Calculated properties

## NaCl-type ZnO with Ca substituting 16.7% of the cations, stress-free, one quasi-random Zn40Ca8O48 cell
DFT (LDA) results
remark: the same calculation in r2SCAN+rVV10 missed its lab check
relative energy (wurtzite phase = 0): 125.2 meV per formula unit

## zinc blende Al0.67Sc0.33N with Si on 2.08% of the cation sites and C on 2.08% of the anion sites, stress-free, one quasi-random Al31Sc16SiCN47 cell
DFT (PBEsol) results
remark: not checked against measurements
relative energy (wurtzite phase = 0): 95.2 meV per formula unit

## NaCl-type ZnO with 16.7% Na and 16.7% Ga substitution on the cation sublattice, stress-free, one quasi-random Zn32Na8Ga8O48 cell
DFT (LDA) results
remark: the same calculation in r2SCAN+rVV10 missed its lab check
relative energy (wurtzite phase = 0): 48.3 meV per formula unit

## NaCl-type AlN with 8.33% Mg and 8.33% Ge substitution on the cation sublattice, stress-free, one quasi-random Al40Mg4Ge4N48 cell
DFT (r2SCAN) results
remark: the same calculation in r2SCAN+rVV10 missed its lab check
relative energy (wurtzite phase = 0): 351.9 meV per formula unit

## cubic rocksalt (B1) ZnO doped with germanium on 4.17% of the cation sites, charge-balanced by vacancies on 4.17% of the cation sites, stress-free, one quasi-random Zn44Ge2O48 cell
DFT (LDA) results
remark: the same calculation in r2SCAN+rVV10 missed its lab check
relative energy (wurtzite phase = 0): 139.9 meV per formula unit

## zinc-blende-type GaN alloyed with Ca and Sn at cation fractions of 16.7% and 16.7%, respectively, stress-free, one quasi-random Ga32Ca8Sn8N48 cell
HSE06 on r2SCAN+rVV10 geometries results
remark: not checked against measurements
relative energy (wurtzite phase = 0): 27.0 meV per formula unit

## zinc-blende-type GaN alloyed with Be and Hf at cation fractions of 25% and 25%, respectively, stress-free, one quasi-random Ga24Be12Hf12N48 cell
DFT (LDA) results
remark: not checked against measurements
relative energy (wurtzite phase = 0): 70.0 meV per formula unit

## layered hexagonal (held flat) Zn0.67Mg0.33O with Al on 12.5% of the cation sites and compensating vacancies on 6.25% of the cation sites, stress-free, one quasi-random Zn23Mg16Al6O48 cell
DFT (LDA) results
remark: not checked against measurements
relative energy (wurtzite phase = 0): -4.8 meV per formula unit

## (Be, Ge) co-doped layered hexagonal AlN with 16.7% Be and 16.7% Ge on the cation sites, layers held flat, stress-free, one quasi-random Al32Be8Ge8N48 cell
r2SCAN+rVV10 results
remark: not checked against measurements
relative energy (wurtzite phase = 0): 326.2 meV per formula unit

## zinc-blende-type GaN alloyed with Mg and Mo at cation fractions of 6.25% and 2.08%, respectively, stress-free, one quasi-random Ga44Mg3MoN48 cell
HSE06 on r2SCAN+rVV10 geometries results
remark: not checked against measurements
relative energy (wurtzite phase = 0): 13.0 meV per formula unit

## (Ga, Gd) co-doped layered hexagonal AlN with 4.17% Ga and 4.17% Gd on the cation sites, layers held flat, stress-free, one quasi-random Al44Ga2Gd2N48 cell
DFT (PBEsol) results
remark: not checked against measurements
relative energy (wurtzite phase = 0): 207.4 meV per formula unit

## zinc blende AlN with Mg on 12.5% of the cation sites and Zr on 12.5% of the cation sites, stress-free, one quasi-random Al36Mg6Zr6N48 cell
DFT (r2SCAN) results
remark: not checked against measurements
relative energy (wurtzite phase = 0): 38.3 meV per formula unit